Simulation summary

Calculations on a free-standing 2D crystal of InS₂Se₂Ta (Pm) (number of layers: 1) with vdW-DF-cx (remark: doubtful) yield an electron affinity of 5.5 eV.
With DFT (PBE), we obtain for HfZr2TiO8 (I-42m) (remark: doubtful: it includes the strain energy of another functional's geometry) an energy of mixing from Zr3TiO8 and Hf3TiO8 in the I-42m structure of -1.272 meV/atom.
Calculations on V_O× (site 1 of 8) in ordered Hf₀.₇₅Zr₀.₂₅O₂ (P1) (36-atom supercell, referenced to the pure elements) with MACE-MPA-0+D3(BJ) (machine-learned potential) yield a defect formation energy of 5.7 eV.
Calculations on Ca₃SnTe₄ (Pm-3m) with DFT-LDA yield an elastic Debye temperature of 241.0 K.
In experiments on GaN (P63mc), the ionisation energy is 7.5 eV (p-type; sum of electron affinity and band gap). With HSE06@PBE, we obtain for the zinc-blende GaN(110) surface (F-43m) (11.3 Å thick) an ionization energy of 6.6 eV.
With PBE+D3(BJ), we obtain for AgAu₃I₄In₄N₄ (C2) a volume of 25 Å³/atom.
Calculations on a substitutional vanadium impurity at the tantalum site in MoSe₃TaTe (P3m1) (1 out of 4) with vdW-DF2 (remark: doubtful: the cells may differ in a second way, such as a distortion that only some of them made, so their differences needn't come from the stated change) yield a density of states within about 0.4 eV of the Fermi level of 0.341 states/eV per atom.
Calculations on ordered Hf₀.₅Zr₀.₅SSe (Pm) with optB86b-vdW yield a computed widest gap near the Fermi level of 0.424 eV and a computed gap between filled and empty levels of 0.424 eV.
With PBE+D3(BJ), we obtain for BrPV (P6₃mc) a volume of 18 Å³/atom.
With BLYP, we obtain for Co₂Hf (Fd-3m) a density of states within about 0.4 eV of the Fermi level of 1.268 states/eV per atom and a largest spin moment on one atom of 0.000 μB.
With DFT (r2SCAN), we obtain for the Si₄VW(010) surface (Cmmm) (15.6 Å thick) a work function of 4.4 eV.
With PET-MAD-S 1.6 (machine-learned potential), we obtain for CN₂Ti₃ (P-3m1) a lowest optical phonon at the zone centre (negative if imaginary) of 173.4 cm⁻¹.